Simulation summary

Q: What does ωB97M-V/SMD//B3LYP-D4 give for the reaction intermediate for cleavage of the Sc–O bond in Sc(OH)2(H2O)-OSc(OH)2(H2O) (Sc2O3 cluster model) by HF in aqueous solution (3 further explicit waters, etchant at 1 mol/L, a path on which the metal first binds the new group; at this point: with the bond whole and a new group other than water on the metal)?
A: The Wiberg bond order between the central Sc and the leaving O is 0.50, the intrinsic atomic orbital (IAO) charge on the Sc center is 1.38 e, the q_IAO(leaving O) is -0.84 e and the Sc–F Wiberg index for the newly created bond is 0.61.